Simulation summary

An In atom (bonded to 5 O at 2.06 to 2.40 Å) in underdense amorphous InGaZnO4 of density 4.75 g/cm³ (pristine, quenched model 5) was studied in LAK on r2SCAN geometries (remark: such values missed their lab check, which had only other elements; a learned potential made the glass), where its ¹¹⁵In quadrupolar coupling constant C_Q equals 159 MHz.